hcp Ru(0001) / 7.1 C atoms per nm² / fcc Rh(111) junction, bottom-up, ≤ 0.3% lattice strain, aligned close-packed directions / LAK + Landauer transport (remark: the same calculation in r2SCAN missed its lab check on sharp joins of pure metals; an idealized interface; a lower structure may exist) / specific resistance 0.538 fΩ m² / 1 − T̄ for electrons incident from the lower Ru (T̄ = mean transmission probability) 45.0 % / mean electron reflection probability for incidence from the upper Rh 57.1 % / Landauer–Büttiker conductance per unit area 0.9488 ×10¹⁵ S/m²
Ir/TaN/Ir sandwich with fcc (111) metal and a 7-plane, N-terminated B1 TaN(111) interlayer, films in order from the bottom, supercell of 4/3/4 surface cells, strained ≤ 0.7% to match, close-packed rows of each film at 30° then 30° to those of the film below, lower and upper leads as twin variants / PBEsol + Landauer transport (remark: the same calculation in r2SCAN missed its lab check on sharp joins of pure metals; an idealized interface; a lower structure may exist) / specific resistance 2.68 fΩ m² / mean electron reflectivity 83.6 % / Landauer–Büttiker conductance per unit area 0.3117 ×10¹⁵ S/m²
Ru(0001)/F/Ru(0001) sandwich (hcp Ru, 3.5 F atoms per nm²), bottom layer named first, in-plane close-packed directions parallel / PBEsol + Landauer transport (remark: the same calculation in r2SCAN missed its lab check on sharp joins of pure metals; an idealized interface) / specific resistance 0.220 fΩ m² / mean electron reflectivity 27.1 % / Landauer–Büttiker conductance per unit area 1.231 ×10¹⁵ S/m²
Σ21 (541)[-111] symmetric tilt grain boundary in CsCl-type IrAl / PBEsol + spin-orbit coupling + Landauer transport (remark: the same calculation in r2SCAN missed its lab check on pure metals' clean boundaries; may not be converged) / specific resistance 9.22 fΩ m² / mean electron reflectivity 73.9 % / Landauer–Büttiker conductance per unit area 0.08015 ×10¹⁵ S/m²